Simulation summary

When a defect pair of a substitutional Ti impurity at the Si site and a substitutional Be impurity at the Si site in 4H-SiC (space group P6<sub>3</sub>mc) (on the hexagonal site of Si and the quasi-cubic site of Si, net spin 2 μB at charge 0 and 1 μB at charge -1) is calculated with HISS (remark: the spin is unsure; such values missed their lab check), the vertical emission energy for recombination of a conduction band electron with the defect in charge state 0 is 2.36 eV, the vertical electron photoionization energy of the defect in charge state -1 is 3.56 eV, the vertical photoluminescence energy for hole capture at charge -1 is 0.12 eV and the E<sub>opt</sub> (vertical), hole photoionization to the valence band from charge 0 is 1.32 eV.

When W at a substitutional site in C (space group Fd-3m) (net spin 1 μB at charge -1 and 0 μB at charge -2, in a metastable form at charge -1) is calculated with HSE06 hybrid DFT (remark: such energies were too low in their lab check), the vertical emission energy for recombination of a conduction band electron with the defect in charge state -1 is 1.64 eV, the vertical electron photoionization energy of the defect in charge state -2 is 2.35 eV, the vertical photoluminescence energy for hole capture at charge -2 is 2.95 eV and the E<sub>opt</sub> (vertical), hole photoionization to the valence band from charge -1 is 3.66 eV.

We ran HSE06 hybrid DFT on a substitutional Tc impurity at the Si site in β-Si<sub>3</sub>N<sub>4</sub> (net spin 2 μB at charge -3 and 3 μB at charge -4, in a metastable form at charge -3) (remark: one charge is never the lowest (negative U); a lower electronic state was found; an unsure charge correction; such energies were too low in their lab check) and found that its vertical emission energy for recombination of a conduction band electron with the defect in charge state -3 is 0.82 eV, its vertical electron photoionization energy of the defect in charge state -4 is 3.40 eV, its vertical photoluminescence energy for hole capture at charge -4 is 2.37 eV and its E<sub>opt</sub> (vertical), hole photoionization to the valence band from charge -3 is 4.95 eV.

We ran HISS on a defect pair of a vacancy on the O sublattice and a substitutional N impurity at the O site in beta-Ga<sub>2</sub>O<sub>3</sub> (space group C2/m) (on the O site with 4 Ga neighbours at a mean 2.01 Å and the O site with 3 Ga neighbours at a mean 1.87 Å, net spin 1 μB at charge +2 and 0 μB at charge +1, in a metastable form at charge +1) (remark: the host also self-traps holes; such values missed their lab check) and found that its vertical photoluminescence energy for hole capture at charge +1 is 1.80 eV and its E<sub>opt</sub> (vertical), hole photoionization to the valence band from charge +2 is 4.20 eV.

When N on O's site next to interstitial H in bixbyite In2O3 (space group Ia-3) (net spin 1 μB at charge +1 and 0 μB at charge 0, in a metastable form at charge +1) is calculated with r2SCAN meta-GGA (remark: one charge is never the lowest (negative U); such energies were too low in their lab check), the vertical emission energy for recombination of a conduction band electron with the defect in charge state +1 is 0.68 eV.

When Ag on Zr's site in monoclinic ZrO2 (space group P21/c) (net spin 1 μB at charge 0 and 0 μB at charge -1) is calculated with r2SCAN meta-GGA (remark: one charge is never the lowest (negative U); the same atoms are lower as another defect; such energies were too low in their lab check), the vertical emission energy for recombination of a conduction band electron with the defect in charge state 0 is 2.48 eV.

We ran r2SCAN meta-GGA on a substitutional As impurity at the O site in corundum (Al<sub>2</sub>O<sub>3</sub>) (net spin 0 μB at charge +3 and 1 μB at charge +2, in a metastable form at charge +3) (remark: it has rearranged away from the named sites; one charge is never the lowest (negative U); such energies were too low in their lab check) and found that its vertical emission energy for recombination of a conduction band electron with the defect in charge state +3 is 2.85 eV, its vertical electron photoionization energy of the defect in charge state +2 is 6.82 eV, its vertical photoluminescence energy for hole capture at charge +2 is 0.33 eV and its E<sub>opt</sub> (vertical), hole photoionization to the valence band from charge +3 is 4.30 eV.

We ran r2SCAN meta-GGA on a substitutional Ta impurity at the In site in InP (net spin 1 μB at charge +1 and 2 μB at charge 0) (remark: such energies were too low in their lab check) and found that its vertical emission energy for recombination of a conduction band electron with the defect in charge state +1 is 0.20 eV, its vertical electron photoionization energy of the defect in charge state 0 is 0.42 eV, its vertical photoluminescence energy for hole capture at charge 0 is 0.61 eV and its E<sub>opt</sub> (vertical), hole photoionization to the valence band from charge +1 is 0.83 eV.